Crystal; Symmetry; Theory; Result
Sr2MgAsPO8; R3m, #160; DFT (r2SCAN); average electron effective mass 0.44 mₑ
LiGeBiSe3; Pm, #6; PET-MAD-S 1.6 (machine-learned potential); configurational energy relative to the ordered P3m1 structure containing 33% unlike pairs 20.86 meV/atom